DFT results

DFT-HSE06 predicts that SrB6O4N4 [#15] has a calculated direct band gap of 6.07 eV, a ρ of 2.80 g/cc and an energy relative to the most stable decomposition products of 19 meV per atom.